Simulation summary

* vitreous HfO2, reaction Hf-O + H2O → Hf-OH + H-O of one molecule with one Hf-O bond, for one representative 2.48 Å Hf–O bond, attacked Hf coordinated by 7 O, leaving O by 3 Hf, at 96° and 138° to the breaking bond: PBE0-D3(BJ) on r2SCAN+rVV10 geometries (remark: not checked against measurements; a learned potential made the glass; other bonds change too; the search is unsure in glasses with a metal; includes a lasting rearrangement of the glass) pre-reaction complex (PRC) formation energy from the free gas molecule and the empty glass host 2.73 eV
* bare Ge(100), with buckled dimers (p(2×2)), reaction SiH4 → SiH3* + H*, 1.28 nm² cell, gas at 10 Pa: transition-state theory on r2SCAN+rVV10 (remark: this method missed its lab check on sticking probabilities; a lower path may exist; the product can fall back, so it assumes a further step that takes 1 s) common logarithm of the net per-site reaction rate in s⁻¹ at 150 °C, competition from other reactions ignored -0.2, common logarithm of the net per-site reaction rate in s⁻¹ at 250 °C, competition from other reactions ignored 0.2, common logarithm of the net per-site reaction rate in s⁻¹ at 350 °C, competition from other reactions ignored 0.5, common logarithm of the net per-site reaction rate in s⁻¹ at 450 °C, competition from other reactions ignored 0.1
* corundum (Al2O3), osmium incorporated on the aluminum sublattice (OsAl), net spin moment: 2 μB for charge +1, 1 μB for charge 0: HISS generalized coordinate change ΔQ, charge states +1/0 0.98 amu^½ Å, largest atomic displacement between the +1 and 0 charge states 0.09 Å
* Al-for-Ti substitution in amorphous TiN, average over sites: r2SCAN meta-GGA (remark: not checked against measurements; a learned potential made the glass; some hops don't start from their lowest state; sites were chosen for an easy hop of the host's atom) activation barrier for a jump into an adjacent vacant Ti site 0.55 eV